When a (10-10)-oriented surface of Mg6SeTe5 in P-3m1 (10.7 Å thin film) is calculated with PET-MAD-S 1.6+D3(BJ) (machine-learned potential), the specific surface energy is 0.78 J/m2. We ran AM05 on a (11-20)-oriented surface of AgInGe2O6 in R-3 (10.4 Å thin film) (remark: doubtful: it includes the strain energy of another functional's geometry) and found that its specific surface energy is 0.55 J/m2. When the (10-10) surface of ZrReSi in P-62m (6.0 Å film) is calculated with PBEsol, the specific surface energy is 2.98 J/m2. When the (110) surface of HfZrO4 in I41/a (3.6 Å film) is calculated with PBEsol, the specific surface energy is 0.99 J/m2.